DFT results

We ran r2SCAN+rVV10 on rhombohedral cesium copper indium bromide CsCuIn$_2$Br$_8$ (R$\bar{3}$) and found that its computed least direct gap is 1.32 eV. We ran HSE06 on AuAsOSe (P21) and found that its computed least direct gap is 2.68 eV, its computed band gap with spin-orbit coupling is 2.45 eV and its computed least direct gap with spin-orbit coupling is 2.59 eV. We ran HSE06 on monoclinic BaV$_2$TeO$_8$ (C2/m) and found that its computed least direct gap is 2.92 eV, its computed band gap with spin-orbit coupling is 2.49 eV and its computed least direct gap with spin-orbit coupling is 2.87 eV. When KAlVF6 (Imma) is calculated with r2SCAN+U, the computed least direct gap is 2.60 eV.